RhAlLa2O6 [No. 148], temperature: 300 by Boltzmann equation in PET-MAD (on a structure that the potential relaxed and DFT didn't) -> κ-weighted median phonon MFP (MLIP, BTE, 300 K) 2.6 nm